First-principles data

Task: estimate the ωB97M(2)//PBE0-D3(BJ) result for the gas-phase reaction InEt2(hmds) + NH3 → InEt(NH2)(hmds) + C2H6 (hmds: bis(trimethylsilyl)amido) (remark: not checked against measurements; the barrier from the reactants' complex may be much higher).
Answer: activation enthalpy at 298 K (one step, from separated reactants) 84.8 kJ/mol

Task: estimate the PW6B95-D3(BJ)//ωB97X-D3(BJ) result for the gas-phase reaction MoOCl4 + C6H5OH → MoO(OC6H5)Cl3 + HCl (second reactant: a molecular model of a phenolic hydroxyl; surface modeled: an oxidised carbon mask, or a resist) (remark: not checked against measurements).
Answer: activation enthalpy at 298 K (from separated reactants, singlet path) 12.2 kJ/mol